* monoclinic Ir2O5 (C2/c, No. 15): r2SCAN Ir 5d PDOS at EF (states/eV/Ir atom) 0.68, O 2p PDOS at EF (states/eV/O atom) 0.28
* monoclinic LaO6RhSr2 (P21/c, No. 14): r2SCAN Sr 4d PDOS at EF (states/eV/Sr atom) 0.046, La 5d PDOS at EF (states/eV/La atom) 0.089, La 4f PDOS at EF (states/eV/La atom) 0.036, Rh 4d PDOS at EF (states/eV/Rh atom) 1.77, O 2p PDOS at EF (states/eV/O atom) 0.22
* tetragonal Au4CuZn4 (I4/mmm, No. 139): r2SCAN Cu 3d PDOS at EF (states/eV/Cu atom) 0.080, Au 5d PDOS at EF (states/eV/Au atom) 0.066, Zn 3d PDOS at EF (states/eV/Zn atom) 0.005
* Rb3In2Bi3 (Cmcm): r2SCAN+rVV10 In 5s PDOS at EF (states/eV/In atom) 0.011, In 5p PDOS at EF (states/eV/In atom) 0.009, Bi 6s PDOS at EF (states/eV/Bi atom) 0.002, Bi 6p PDOS at EF (states/eV/Bi atom) 0.13
* trigonal NSn2Ti6 (P-3m1, No. 164): r2SCAN Ti 3d PDOS at EF (states/eV/Ti atom) 0.90, Sn 5s PDOS at EF (states/eV/Sn atom) 0.005, Sn 5p PDOS at EF (states/eV/Sn atom) 0.091, N 2p PDOS at EF (states/eV/N atom) 0.043
* orthorhombic LaMg2Pt (Cmcm, No. 63): r2SCAN La 5d PDOS at EF (states/eV/La atom) 1.00, La 4f PDOS at EF (states/eV/La atom) 0.11, Pt 5d PDOS at EF (states/eV/Pt atom) 0.13
* monoclinic AuHf2Pd6 (C2/m, No. 12): r2SCAN Hf 5d PDOS at EF (states/eV/Hf atom) 1.06, Pd 4d PDOS at EF (states/eV/Pd atom) 0.28, Au 5d PDOS at EF (states/eV/Au atom) 0.090
* orthorhombic LiPrSn2 (Cmcm, No. 63): r2SCAN Pr 5d PDOS at EF (states/eV/Pr atom) 0.49, Sn 5s PDOS at EF (states/eV/Sn atom) 0.044, Sn 5p PDOS at EF (states/eV/Sn atom) 0.21
* monoclinic Mg3Pd2Sr2 (C2/m, No. 12): r2SCAN Sr 4d PDOS at EF (states/eV/Sr atom) 0.74, Pd 4d PDOS at EF (states/eV/Pd atom) 0.12
* tetragonal AgIn4Pt (P4/mmm, No. 123): r2SCAN Pt 5d PDOS at EF (states/eV/Pt atom) 0.18, Ag 4d PDOS at EF (states/eV/Ag atom) 0.048, In 5s PDOS at EF (states/eV/In atom) 0.079, In 5p PDOS at EF (states/eV/In atom) 0.32
* orthorhombic CaGaPdY (Amm2, No. 38): r2SCAN Ca 3d PDOS at EF (states/eV/Ca atom) 0.53, Y 4d PDOS at EF (states/eV/Y atom) 1.32, Pd 4d PDOS at EF (states/eV/Pd atom) 0.19, Ga 4s PDOS at EF (states/eV/Ga atom) 0.028, Ga 4p PDOS at EF (states/eV/Ga atom) 1.12
* double perovskite Ba2IrO6Y: r2SCAN Ba 5d PDOS at EF (states/eV/Ba atom) 0.059, Y 4d PDOS at EF (states/eV/Y atom) 0.10, Ir 5d PDOS at EF (states/eV/Ir atom) 1.64, O 2p PDOS at EF (states/eV/O atom) 0.18
* cubic NTi3Zn (Pm-3m, No. 221): r2SCAN Ti 3d PDOS at EF (states/eV/Ti atom) 0.97, Zn 3d PDOS at EF (states/eV/Zn atom) 0.016, N 2p PDOS at EF (states/eV/N atom) 0.026
* monoclinic InTe5Y6 (C2/m, No. 12): r2SCAN+rVV10 Y 4d PDOS at EF (states/eV/Y atom) 0.68, In 5s PDOS at EF (states/eV/In atom) 0.005, In 5p PDOS at EF (states/eV/In atom) 0.19, Te 5s PDOS at EF (states/eV/Te atom) 0.005, Te 5p PDOS at EF (states/eV/Te atom) 0.071
* orthorhombic Au2PdY (Pmmn, No. 59): r2SCAN Y 4d PDOS at EF (states/eV/Y atom) 0.60, Pd 4d PDOS at EF (states/eV/Pd atom) 0.14, Au 5d PDOS at EF (states/eV/Au atom) 0.044
* tetragonal LaPd2Sc (P4/mmm, No. 123): r2SCAN La 5d PDOS at EF (states/eV/La atom) 1.43, La 4f PDOS at EF (states/eV/La atom) 0.16, Sc 3d PDOS at EF (states/eV/Sc atom) 0.90, Pd 4d PDOS at EF (states/eV/Pd atom) 0.19
* monoclinic BaMg6Zn3 (P21/m, No. 11): r2SCAN Ba 5d PDOS at EF (states/eV/Ba atom) 1.14, Zn 3d PDOS at EF (states/eV/Zn atom) 0.005
* cubic CrMnNbW (F-43m, No. 216): r2SCAN Nb 4d PDOS at EF (states/eV/Nb atom) 0.24, W 5d PDOS at EF (states/eV/W atom) 0.15, Cr 3d PDOS at EF (states/eV/Cr atom) 0.47, Mn 3d PDOS at EF (states/eV/Mn atom) 0.30
* tetragonal AuCa2Cu3Ga4 (P-4m2, No. 115): r2SCAN Ca 3d PDOS at EF (states/eV/Ca atom) 0.43, Cu 3d PDOS at EF (states/eV/Cu atom) 0.11, Au 5d PDOS at EF (states/eV/Au atom) 0.12, Ga 4s PDOS at EF (states/eV/Ga atom) 0.045, Ga 4p PDOS at EF (states/eV/Ga atom) 0.56
* monoclinic Au6Cu2Ge (C2/m, No. 12): r2SCAN Cu 3d PDOS at EF (states/eV/Cu atom) 0.11, Au 5d PDOS at EF (states/eV/Au atom) 0.099, Ge 4s PDOS at EF (states/eV/Ge atom) 0.092, Ge 4p PDOS at EF (states/eV/Ge atom) 0.52
* tetragonal Ag2Cs3I7 (I4/mmm, No. 139): r2SCAN+rVV10 Ag 4d PDOS at EF (states/eV/Ag atom) 0.23, I 5p PDOS at EF (states/eV/I atom) 0.31
* monoclinic Ca3Ge4Pd7 (C2/m, No. 12): r2SCAN Ca 3d PDOS at EF (states/eV/Ca atom) 0.30, Pd 4d PDOS at EF (states/eV/Pd atom) 0.27, Ge 4s PDOS at EF (states/eV/Ge atom) 0.043, Ge 4p PDOS at EF (states/eV/Ge atom) 0.66
* rhombohedral Cr3MnTa2 (R-3m, No. 166): r2SCAN Ta 5d PDOS at EF (states/eV/Ta atom) 0.53, Cr 3d PDOS at EF (states/eV/Cr atom) 0.84, Mn 3d PDOS at EF (states/eV/Mn atom) 0.92
* trigonal Ag2Cl9Rb3Rh (P-3m1, No. 164): r2SCAN+rVV10 Ag 4d PDOS at EF (states/eV/Ag atom) 0.49, Rh 4d PDOS at EF (states/eV/Rh atom) 0.14, Cl 3p PDOS at EF (states/eV/Cl atom) 0.18